DFT results

Within r²SCAN+rVV10, rhombohedral Sr12Ca4BiAs3Te10 (space group R-3m) is found to have a G of 22 GPa and an E-modulus of 56 GPa.
Within DFT (r2SCAN), tetragonal BeGa2GeAs4 (space group I-42m) is found to have a G of 52 GPa and an E-modulus of 127 GPa.
Within DFT (r2SCAN), orthorhombic scandium monosilicide (space group Pnma) is found to have a G of 78 GPa and an E-modulus of 189 GPa.
Within DFT (r2SCAN), tetragonal PdPtAl4 (space group P4/mmm) is found to have a G of 40 GPa and an E-modulus of 109 GPa.
Within DFT (r2SCAN), orthorhombic Pd13Tl3 (space group Pmm2) is found to have a G of 34 GPa and an E-modulus of 95 GPa.
rhombohedral NaSr2Nb4Zn12 (space group R3m) was studied in r²SCAN+rVV10, where its G equals 30 GPa and its E-modulus equals 76 GPa.
orthorhombic Sr7In (space group Pnma) was studied in DFT (r2SCAN), where its G equals 8 GPa and its E-modulus equals 20 GPa.
Within DFT (r2SCAN), ilmenite-type zinc metagermanate is found to have a G of 63 GPa and an E-modulus of 170 GPa.
Within r²SCAN+U, monoclinic CuScTi10O22 (space group C2/m) is found to have a G of 47 GPa and an E-modulus of 129 GPa.
Within DFT (r2SCAN), monoclinic LiPtRhO4 (space group P2/m) is found to have a G of 37 GPa and an E-modulus of 94 GPa.
Within DFT (r2SCAN), NaBaSr4GeSe5 (space group Amm2) is found to have a G of 21 GPa and an E-modulus of 54 GPa.
Within r²SCAN+rVV10, K2S2 (space group Cmce) is found to have a G of 7 GPa and an E-modulus of 20 GPa.